DFT results

formula  space group  case  functional  result
ZnScCrS4  Imma  (110) surface, ending in half a plane of Zn over S  r²SCAN  perpendicular relaxation of the outermost zinc atoms away from the slab's central plane -1.43 Å
3R-AgNiO2  R-3m  (0001) surface, ending in half a plane of Ag over O  r²SCAN  perpendicular relaxation of the outermost silver atoms away from the slab's central plane -0.35 Å
monoclinic Ga(SO₄)F  C2/c  (11-1) slab, top layer O, then S, O and 2 O  r²SCAN  perpendicular relaxation of the outermost oxygen atoms away from the slab's central plane 0.01 Å
BaAuSeF  Cmme  (110) surface, ending in half a plane of Au over BaSeF  r²SCAN  perpendicular relaxation of the outermost gold atoms away from the slab's central plane -0.63 Å
orthorhombic SrSc₂S₄  Pnma  (100) slab, top layer Sr, then S  r²SCAN  perpendicular relaxation of the outermost strontium atoms away from the slab's central plane -0.40 Å
orthorhombic Sb₂TeSe₅  Cmcm  (010) slab, top layer 2 Se, then 2 Se and 2 Sb  r²SCAN+rVV10  perpendicular relaxation of the outermost selenium atoms away from the slab's central plane 0.08 Å
tetragonal Heusler Rh₂MnSb  -  (001) slab, top layer a half-occupied layer of MnSb, then 2 Rh  r²SCAN  perpendicular relaxation of the outermost manganese atoms away from the slab's central plane -0.31 Å; perpendicular relaxation of the outermost antimony atoms away from the slab's central plane -0.26 Å
monoclinic AgSeS₂O₈  C2/m  (10-1) slab, top layer O, then 2 O  r²SCAN+rVV10  perpendicular relaxation of the outermost oxygen atoms away from the slab's central plane -0.17 Å